Calculated properties

Q: What does rev-vdW-DF2 give for Al2Cd2Se3Te2 [P-3m1] (-1.5% (0001) biaxial strain)?
A: The energy relative to the unstrained cell is 3.845 meV/atom and the mean in-plane stress, positive in tension is -1.438 GPa.

Task: estimate the PET-OMAD-S (machine-learned potential) result for Pb2CdBeAs4 [I-4] (-3.6% uniaxial strain parallel to [110]).
Answer: energy relative to the unstrained cell 5.993 meV/atom and uniaxial stress, positive in tension -1.988 GPa

Task: estimate the SevenNet-0 (machine-learned potential) result for Ga3Cd [Cmmm] (+1% uniaxial strain parallel to [010]).
Answer: energy relative to the unstrained cell 0.003 meV/atom and uniaxial stress, positive in tension 0.004 GPa

Task: estimate the PBEsol result for Pd4TiHf2P4 [Pm] (-2.25% uniaxial strain parallel to [001]).
Answer: energy relative to the unstrained cell 6.125 meV/atom and uniaxial stress, positive in tension -5.543 GPa

Task: estimate the PBEsol result for Ga2CuAuLa [P4/nmm] (+1% (001) biaxial strain) (remark: doubtful).
Answer: energy relative to the unstrained cell 1.626 meV/atom

Task: estimate the PET-OMat-S (machine-learned potential) result for manganese mononitride [I4/mmm] (-2% (100) biaxial strain).
Answer: energy relative to the unstrained cell 9.426 meV/atom and mean in-plane stress, positive in tension -9.325 GPa

Task: estimate the PBEsol+D3 result for ZnCdO2 [P3m1] (+1% uniaxial strain parallel to [1-100]).
Answer: energy relative to the unstrained cell 0.310 meV/atom and uniaxial stress, positive in tension 0.709 GPa

Task: estimate the r²SCAN result for LiNbO3-type ZnTiO3 [R3c] (+1.2% uniaxial strain along [0001]).
Answer: energy relative to the unstrained cell 0.743 meV/atom and uniaxial stress, positive in tension 2.448 GPa